Computed values

According to r²SCAN+rVV10 with HSE06 band edges, rhombohedral CuGaO2(01-12) on a cubic CdSe(110) substrate has a valence band offset of CuGaO2 with respect to CdSe of -0.05 eV and a conduction band offset of CuGaO2 with respect to CdSe of 1.00 eV.
According to r²SCAN+rVV10 with HSE06 band edges, orthorhombic MoO3(100) on an orthorhombic GeSe(001) substrate has a valence band offset of MoO3 with respect to GeSe of -2.67 eV and a conduction band offset of MoO3 with respect to GeSe of -0.79 eV.
At the r²SCAN+rVV10 level, tetragonal CdSiAs2(110) on a tetragonal AgGaSe2(110) substrate, lattice match 3 (remark: this method missed its lab check) shows a valence band offset of CdSiAs2 with respect to AgGaSe2 of 0.31 eV and a conduction band offset of CdSiAs2 with respect to AgGaSe2 of 0.60 eV.
At the r²SCAN+rVV10 with HSE06 band edges level, rhombohedral Al2O3(0001) on a rhombohedral TlErS2(0001) substrate (remark: 4f levels left out) shows a valence band offset of Al2O3 with respect to TlErS2 of -1.97 eV and a conduction band offset of Al2O3 with respect to TlErS2 of 4.42 eV.
According to r²SCAN+rVV10 with HSE06 band edges, monoclinic K2PaF7(11-1) on a tetragonal Cu2WS4(001) substrate has a valence band offset of K2PaF7 with respect to Cu2WS4 of -3.06 eV and a conduction band offset of K2PaF7 with respect to Cu2WS4 of 0.56 eV.
At the r²SCAN+rVV10 with HSE06 band edges level, F-43m AlP(110) on Pnma LaScO3(100) shows a valence band offset of AlP with respect to LaScO3 of 2.36 eV and a conduction band offset of AlP with respect to LaScO3 of -1.22 eV.
At the r²SCAN+rVV10 with HSE06 band edges level, tetragonal LaOBr(001) on a triclinic Nb2Se9(001) substrate shows a valence band offset of LaOBr with respect to Nb2Se9 of -1.37 eV and a conduction band offset of LaOBr with respect to Nb2Se9 of 2.16 eV.
At the r²SCAN+rVV10 with HSE06 band edges level, tetragonal Sr2ZnN2(001) on an orthorhombic SrNb6O16(010) substrate shows a valence band offset of Sr2ZnN2 with respect to SrNb6O16 of 2.40 eV and a conduction band offset of Sr2ZnN2 with respect to SrNb6O16 of 0.88 eV.
At the r²SCAN+rVV10 with HSE06 band edges level, monoclinic BiScO3(010) on an orthorhombic Ag2SeO4(011) substrate shows a valence band offset of BiScO3 with respect to Ag2SeO4 of -0.27 eV and a conduction band offset of BiScO3 with respect to Ag2SeO4 of 1.28 eV.
According to r²SCAN+rVV10 with HSE06 band edges, Ia-3 Dy2O3(110) on P-3m1 Rb2PtC2(10-10) (remark: 4f levels left out) has a valence band offset of Dy2O3 with respect to Rb2PtC2 of -2.13 eV and a conduction band offset of Dy2O3 with respect to Rb2PtC2 of 1.88 eV.
According to r²SCAN+rVV10 with HSE06 band edges, cubic BeS(100) on a tetragonal Zn3P2(001) substrate has a valence band offset of BeS with respect to Zn3P2 of -2.40 eV and a conduction band offset of BeS with respect to Zn3P2 of 0.51 eV.
According to r²SCAN+rVV10 with HSE06 band edges, Fm-3m MgO(100) on Fm-3m MgSe(100) has a valence band offset of MgO with respect to MgSe of -1.57 eV and a conduction band offset of MgO with respect to MgSe of 2.58 eV.
According to r²SCAN+rVV10 with HSE06 band edges, rock-salt TmN(100) on a cubic Rb2TeCl6(100) substrate (remark: 4f levels left out) has a valence band offset of TmN with respect to Rb2TeCl6 of 2.10 eV and a conduction band offset of TmN with respect to Rb2TeCl6 of -0.04 eV.
According to r²SCAN+rVV10 with dielectric-dependent hybrid r²SCAN band edges, I-42d CuInSe2(101) on I-42d CuGaSe2(101), fit 2 (remark: not checked against measurements) has a valence band offset of CuInSe2 with respect to CuGaSe2 of -0.04 eV and a conduction band offset of CuInSe2 with respect to CuGaSe2 of -0.58 eV.
According to r²SCAN+rVV10 with HSE06 band edges, F-43m GaAs(110) on Fm-3m MgSe(100) has a valence band offset of GaAs with respect to MgSe of 1.32 eV and a conduction band offset of GaAs with respect to MgSe of 0.08 eV.
According to r²SCAN+rVV10 with HSE06 band edges, tetragonal AlGaAs2(100) [zincblende (110)] on a palmierite-type Ba3P2O8(0001) substrate has a valence band offset of AlGaAs2 with respect to Ba3P2O8 of 0.36 eV and a conduction band offset of AlGaAs2 with respect to Ba3P2O8 of -4.95 eV.